[HISS] NiPS [P21/c], (001) surface, 10.9 Å film: calculated band gap = 0.00 eV
[LDA] WMoO6 [Pm], two-dimensional structure, 1L (remark: doubtful: it includes the strain energy of another functional's geometry): energy of formation = -2.31 eV per atom
[r2SCAN] NaCP [Pmmn]: density = 1.576 g/cm³, mean distance to the nearest neighbour = 1.906 Å, mean distance from P to its nearest neighbour = 1.577 Å
[HSE06] Ca3ZnAl3Ge2 [P-62m], neutral point defect Al_Ge, supercell of 27 atoms: density of states within about 0.4 eV of the Fermi level = 0.242 states/eV per atom